Computed values

Compound & Space group & System & Theory & Remark & Result \\
\hline
BaMgAuGa$_{2}$ & Imm2 & - & PET-MAD-S 1.6 (machine-learned potential) & - & ΔE$_{f}$ -0.59 eV per atom \\
Ti11MoSe16 & Pm & - & HSE06 & - & DOS within ~0.4 eV of E$_{F}$ 0.384 states/eV per atom \\
B$_{2}$NAs & C2 & two-dimensional crystal, number of layers: 1 & HSE06@PBE & - & computed minimum vertical band gap 2.151 eV \\
Zr2Pt3Se10 & P-3m1 & neutral Zr vacancy, 45-atom cell, from the pure elements & r2SCAN+D3(BJ) & - & energy of formation 7.71 eV \\
YHBrI & P-3m1 & sheet, 2 layers & MS0 & - & CBM effective mass 1.49 m0 \\
LiNbO3-type ZnGeO3 & R3c & B substituting for Ge, 1 in 8 & r2SCAN0 & - & computed gap between the highest occupied and lowest unoccupied levels 0.000 eV; net spin magnetic moment per cell 1 Bohr magnetons; largest single-site spin moment (m$_{max}$) 0.184 Bohr magnetons \\
Pd2AuAg2In2 & C2/m & neutral Pd-on-Au antisite, 28-atom cell & HSE06 & - & DOS within ~0.4 eV of E$_{F}$ 0.270 states/eV per atom \\
Sc$_{4}$Ga$_{3}$Ge & Pmm2 & - & BEEF-vdW & - & DOS within ~0.4 eV of E$_{F}$ 0.742 states/eV per atom \\
Ag$_{3}$TiF$_{7}$ & R3m & neutral H$_\text{i}$, simulation box of 33 atoms & r2SCAN & - & displacement d$_{max}$ of the most displaced host atom 0.802 Å \\
Rh$_{2}$Pt$_{7}$ & P$\bar{3}$1m & (10$\bar{1}$0) slab, 16.5 Å thick layer & r2SCAN & - & average nearest-neighbor distance ⟨d$_{NN}$⟩ 2.688 Å; film thickness measured between the outermost atomic centers 14.98 Å; closest atom–atom distance 2.574 Å \\
EuCl2 & Pnma & neutral Cl vacancy (12-fold site), 24-atom cell, Eu-rich & r2SCAN & doubtful: it includes the strain energy of another functional's geometry & energy of formation 0.17 eV \\
U$_{2}$Co$_{2}$Sn & P4/mbm & (100) slab, 3.6 Å thick layer & PBEsol & - & DOS within ~0.2 eV of E$_{F}$ 2.425 states/eV per atom; DOS spin polarization near E$_{F}$ 62.19 %; largest single-site spin moment (m$_{max}$) 2.167 Bohr magnetons \\